Computed values

Task: estimate the PBEsol ΔSCF on r2SCAN+rVV10 geometries result for a C atom (in a molecule with no bond to the surface; bonded to 2 H, C and Si) of intact adsorbed Si(nPr)(OMe)3 on (101) surface of α-cristobalite SiO$_2$ with a single-silanol density of 4.9 nm⁻² (coverage 0.61 per nm²) (remark: its lab check passed, but had no case like this).
Answer: core-level C 1s binding energy (from the vacuum level of the adsorbate-free surface, calibrated to one measured line) 290.63 eV